Calculated properties

Formula & Case & Functional & Remark & Quadrupole coupling C_Q of ¹⁷O [MHz] \\
\hline
amorphous InGaZnO$_4$ & O atom (bonded to 3 In and 1 Ga; 3.75 Å from the defect) at an O vacancy (charge +2; the missing O was bonded to 2 In, 1 Ga and 1 Zn; nearest metals Ga at 2.2 Å, Zn at 2.4 Å, In at 2.4 Å, In at 3.0 Å and Zn at 3.4 Å) & HSE06 on r²SCAN geometries & such values missed their lab check; a learned potential made the glass & -2.68 \\